When WNbAlC (space group P-6m2) is calculated with DFT-r2SCAN, the heat of formation is -0.3 eV per atom.